Au2SnBi (Pmmn), (0 0 1) facet, thickness t = 7.8 Å; r²SCAN; calculated energy gap 0.00 eV
PuZnPd (Imma); HSE06; calculated energy gap 0.00 eV
ScAuIn (P63/mmc), (11-20) facet, thickness t = 9.5 Å; HISS; calculated energy gap 0.00 eV
K2NaTiOF5 (I4mm), (1 0 0) facet, thickness t = 5.9 Å; HSE12s; calculated energy gap 6.69 eV
Sn5CdTeSe5 (Cm); HSE06 (remark: doubtful: the cells may differ in a second way, such as a distortion that only some of them made, so their differences needn't come from the stated change); calculated energy gap 0.70 eV
NaHgSe (C2/m), (0 1 0) facet, thickness t = 8.0 Å; GW (G0W0 from r²SCAN); calculated energy gap 3.73 eV
SrAuBi (F-43m), (1 1 0) facet, thickness t = 12.5 Å; HSEsol; calculated energy gap 0.37 eV
TaWN (P4/nmm); HISS; calculated energy gap 0.00 eV
MoPt (Pmma), (110) surface, 5.8 Å film; HSEsol; calculated energy gap 0.00 eV
scandium antimonide (P63/mmc), (11-20) facet, thickness t = 10.2 Å; HSE06; calculated energy gap 0.00 eV
TaMn2S6 (C2/m), sheet, 1L; HSE06; calculated energy gap 0.00 eV
Ca6SeTe5 (C2/m); HISS; calculated energy gap 2.72 eV
Pd8InSn2 (Immm); N12; calculated energy gap 0.00 eV
SrPd2InSi (P4/nmm); HSE06; calculated energy gap 0.00 eV
HfZrTiIn (Pmmm); GGA-PBEsol; calculated energy gap 0.00 eV
Sc4P3Se (Pm-3m); HSE06; calculated energy gap 0.00 eV
magnesium hafnate (R-3), (10-11) facet, thickness t = 4.4 Å; HSE06; calculated energy gap 5.29 eV
NiO2 (R-3m), sheet, 1 layer; HSE06+D3; calculated energy gap 3.17 eV
VMnCoSi (F-43m), (1 1 0) facet, thickness t = 7.9 Å; vdW-DF; calculated energy gap 0.00 eV
BiGaO3 (Pcca), (0 0 1) facet, thickness t = 9.9 Å; HISS; calculated energy gap 3.40 eV
YAg8 (I4/mmm), (1 1 0) facet, thickness t = 12.4 Å; GGA-PBEsol; calculated energy gap 0.00 eV
FeCo3Ni8 (P-31m), (10-10) facet, thickness t = 11.0 Å; r²SCAN; calculated energy gap 0.00 eV
Ca2RuSi2 (C2/m); r²SCAN+rVV10; calculated energy gap 0.00 eV
InSbO3 (R3m), (11-20) facet, thickness t = 11.9 Å; HSE06 (remark: doubtful: the cells may differ in a second way, such as a distortion that only some of them made, so their differences needn't come from the stated change); calculated energy gap 4.03 eV